Computed values

Compound; System; Functional; Remark; Arrhenius activation energy of the surface reaction starting from the adsorbed state at 250 °C [eV]; log10 of the forward rate constant from the adsorbed state (s⁻¹) at 250 °C; log10(k_−1/s⁻¹) for the reverse step at 250 °C; Arrhenius activation energy for desorption of the gaseous product at 250 °C [eV]; log10 k in s⁻¹ for the product desorption step at 250 °C; log10 of the reactive sticking coefficient at 250 °C
clean (0001) facet of Ru; "reaction C6H6N* + H2 → aniline + H* at a full inhibitor layer of aniline (bound by aniline → C6H6N* + ½ H2; 1.9 per nm²), 1.57 nm² supercell, gas pressure 10 Pa"; transition-state theory on rev-vdW-DF2//r2SCAN+rVV10; r2SCAN+rVV10 missed its lab check on layers' densities and losses; 0.27; 9.9; 6.8; 2.40; -4.2; -13.0